Computed values

With HSE06 hybrid DFT, we obtain for NaRuO₃ [P2₁/c] (remark: doubtful) a calculated E_g of 0.46 eV.

With DFT (PBEsol), we obtain for Pt₇Co [I4/mmm] (remark: not the ground state) a calculated E_g of 0.00 eV.

Calculations on Au₂CuGa [P4/mmm] (on the lattice of Pt2CuGa) with WC yield a D(E) averaged from about 0.2 eV below to about 0.2 eV above E_F of 0.280 states/eV per atom and an average Fermi velocity of 11.08 10⁵ m/s.

With vdW-DF2, we obtain for Al₅As₄Sb [I4̄] a transverse sound velocity v_t of the polycrystalline aggregate of 3.212 km s⁻¹ and a Debye temperature from elastic wave velocities of 356.4 K.

Calculations on Mg₃PdGa₂Al₃ [P6̄2m] with DFT (PBEsol) yield a formation energy per atom of -0.33 eV/atom.

With PBEsol+DMFT, we obtain for MgCoAu₂B [P4/mmm] a largest local d moment surviving at long times in the paramagnet of 0.748 Bohr magnetons, a maximum equal-time d-shell moment of 1.484 Bohr magnetons and a mass enhancement factor of 2.246.

With rev-vdW-DF2, we obtain for SrMgPF [P4/nmm] (remark: without LO-TO splitting) a highest-frequency Γ mode without LO–TO splitting of 384 cm-1.

With HSEsol, we obtain for Heusler Co2FeIn [Fm-3m] a net magnetization of 1.63 μB per atom.

With optPBE-vdW, we obtain for ScFeAl₂ [Cmcm] (spins alternating (001) planes) a net magnetization of 0.00 μB per atom.

Calculations on ZnO (-1.2% biaxial strain in the (10-10) plane) with HSE06 hybrid DFT yield a m_e* of 0.24 m₀. Measurements on unstrained ZnO (hexagonal, P63mc) find an electron mass of 0.27 m_e (300 K).

Calculations on Zr₂TaMn₃ [P4/mmm] (+1.6% uniaxial strain along [001]) with SevenNet-l3i5 (machine-learned potential) yield a strain energy of 1.247 meV/atom and a stress along the uniaxial loading direction (positive for tension) of 1.537 GPa.

Calculations on Ag2VPO6 [C2/m] (+2% biaxial strain in the (100) plane, other dimensions held) with PET-MAD-S 1.6 (machine-learned potential) yield a strain energy of 6.503 meV/atom and an avg. in-plane stress (+ = tension) of 4.102 GPa.

With r2SCAN meta-GGA, we obtain for FeCo4Pd2Pt3 [Pmm2] a net magnetization of 1.31 μB per atom.

With r2SCAN meta-GGA, we obtain for Mn₃Fe₉NiPt₂ [Cm] a net magnetization of 2.53 μB per atom.

With r2SCAN meta-GGA, we obtain for Ca₂LaInCu₂Se₆ [Pm] a formation energy per atom of -1.38 eV/atom.

With DFT (PBEsol), we obtain for KLiNb2S6 [R3] (+2% biaxial strain in the (10-10) plane) a cell volume per atom of 25.9 Å³/atom.

With DFT-LDA, we obtain for NiCu₁₀Al₃ [P3m1] a D(E) averaged from about 0.4 eV below to about 0.4 eV above E_F of 0.410 states/eV per atom.

Calculations on CoCuO4 [Cmmm] with r2SCAN meta-GGA yield a formation energy per atom of -0.66 eV/atom.

Calculations on Ga₂Al₄Sb₃As₃ [P3m1] with PET-OMat-S (machine-learned potential) yield a cell volume per atom of 26.7 Å³/atom.

With DFT (PBEsol), we obtain for Rb₂Au₆SnPb [R3m] an optical reflectance for 589 nm light of 46.04 %, an index of refraction n for 589 nm light of 2.484, an extinction coefficient k at 589 nm of 2.505, an index of refraction n for 193 nm light of 0.907 and an extinction coefficient k at 193 nm of 1.368.

Calculations on Ni2In-type MnFeGe (+1% uniaxial strain along [1-100]) with r2SCAN meta-GGA yield a unit-cell edge length a of 4.194 Å, a c of 5.233 Å, a ρ of 7.769 g/cm3, a nearest-neighbor distance averaged over all atoms of 2.439 Å, a longest Mn–X distance (X = first-shell neighbor) of 2.905 Å and a mean strain normal to the load axis of -1.523 %. Measurements on unstrained MnFeGe (MnGeNi type, hexagonal, P63/mmc) find a = 4.104, c = 5.223 Å.

With r2SCAN meta-GGA, we obtain for Ta4C3P [R-3m] a D(E) averaged from about 0.2 eV below to about 0.2 eV above E_F of 0.357 states/eV per atom, a shear modulus (VRH average) of 146.7 GPa, a Young's modulus (Voigt–Reuss–Hill average) of 375.3 GPa, a stiffness matrix element C11 of 498.5 GPa, a stiffness matrix element C12 of 142.1 GPa and a stiffness matrix element C13 of 202.0 GPa.

With rSCAN, we obtain for MgBi2O6 [P-31m] a calculated lowest direct bandgap of 0.788 eV. As measured, MgBi2O6 (P42/mnm) has an optical gap of 1.8 eV (diffuse reflectance).

With DFT (PBEsol), we obtain for ZrIrAs [P4/nmm] a cell volume per atom of 19.7 Å³/atom.

With DFT (PBEsol), we obtain for V₅MoC₄ [P4/m] a cell volume per atom of 9.4 Å³/atom.

With SCAN, we obtain for CaCuAs [P4/nmm] a D(E) averaged from about 0.2 eV below to about 0.2 eV above E_F of 0.056 states/eV per atom.

With MN15-L, we obtain for KYFeCl₆ [P312] a largest on-site spin moment of 3.713 Bohr magnetons.

Calculations on delafossite ScCuO₂ [R3̄m] with SevenNet-0 (machine-learned potential) yield a shear modulus (VRH average) of 42.85 GPa, a Young's modulus (Voigt–Reuss–Hill average) of 115.9 GPa, a stiffness matrix element C11 of 181.1 GPa, a stiffness matrix element C12 of 72.57 GPa, a stiffness matrix element C13 of 96.88 GPa and a stiffness matrix element C33 of 342.5 GPa.

With MEAM (force field), we obtain for V [Im3̄m] (-1% biaxial strain in the (111) plane) a strain energy of 1.755 meV/atom and an avg. in-plane stress (+ = tension) of -2.033 GPa.

With r2SCAN meta-GGA, we obtain for TiMoS₄ [P6̄m2] a D(E) averaged from about 0.2 eV below to about 0.2 eV above E_F of 0.274 states/eV per atom.

With DFT-LDA, we obtain for Mg₂CdI₆ [C2/m] (at 4 GPa) a cell volume per atom of 29.1 Å³/atom.

With revTPSS, we obtain for Fe₂Ga [P3̄m1] a calculated E_g of 0.00 eV.